Simulation summary

formula, symmetry, case, functional, remark, result
NbPtGa, "F-43m, #216", -, PET-OMAD-S (machine-learned potential), -, lowest zone-center optical phonon frequency (negative if imaginary) 193.9 cm-1
Sc₂In₂Y₃N₇, "R3m, #160", -, DFT (PBEsol), doubtful, static relative permittivity 50.7
CaPtSe₆, "P-1, #2", same cell size and shape as BaPtSe₆, hybrid DFT (HSE06), -, calculated Eg 1.14 eV
Hf₂ZrS₄Te₂, "P3m1, #156", pressurized to 4 GPa, r²SCAN+D3(BJ), -, atomic volume 22.8 Å3/atom
RbCd₄P₂As, "R-3m, #166", -, MACE-MPA-0 (machine-learned potential), -, bulk modulus B0 37 GPa
YCo₂Ag, "P4/mmm, #123", same cell size and shape as ScCo₂Ag, SCAN+rVV10, doubtful: it relaxed to a cell whose proportions differ from the given one's by over 8%, total magnetic moment per atom 0.51 Bohr magnetons per atom
YCd₂SbO₆, "R3, #146", -, GAM, doubtful: it includes the strain energy of another functional's geometry, formation energy per atom -1.67 eV/atom
CuAuSn, "I4/mmm, #139", "(001)-plane biaxial strain: +1.5%, cell clamped out of plane", hybrid DFT (HSE06), without LO-TO splitting, highest Γ-point phonon frequency 164 cm-1